Simulation summary

According to PBEsol, Ba2ZnGe in Fm-3m (on the lattice of Ba2ZnSn) has a lowest Γ-point phonon frequency excluding acoustic modes (imaginary reported as negative) of 57.87 cm-1.
According to r²SCAN, MoW3 in Immm (+1% biaxial strain in the (010) plane) has a lowest Γ-point phonon frequency excluding acoustic modes (imaginary reported as negative) of 121.8 cm-1.
According to r²SCAN, TiV2Si2C5 in P3m1 (in the unit cell of TiNb2Si2C5) has a lowest Γ-point phonon frequency excluding acoustic modes (imaginary reported as negative) of 87.26 cm-1.
According to HSE06, B3AlSb3As in Amm2 (at 1.5 GPa) has a lowest Γ-point phonon frequency excluding acoustic modes (imaginary reported as negative) of 80.21 cm-1.
According to PET-OMat-S (machine-learned potential), Ti2SiSn in I-4m2 has a lowest Γ-point phonon frequency excluding acoustic modes (imaginary reported as negative) of 111.3 cm-1.
At the PBEsol level, BeZn4SeTe4 in Imm2 (under biaxial strain of -0.75% in the (001) plane) shows a lowest Γ-point phonon frequency excluding acoustic modes (imaginary reported as negative) of 44.41 cm-1, a direction-averaged optical dielectric constant of 8.503 and a direction-averaged n(0) of 2.916.
According to PBEsol, Sc4BSe3 in Cmmm has a lowest Γ-point phonon frequency excluding acoustic modes (imaginary reported as negative) of 112.3 cm-1, a λep of 0.225 and an average distance an electron travels between collisions at 300 K of 9.888 nm.
At the PET-MAD-S 1.6 (machine-learned potential) level, Zn2SnTe2Se2 in P2 shows a lowest Γ-point phonon frequency excluding acoustic modes (imaginary reported as negative) of 56.89 cm-1.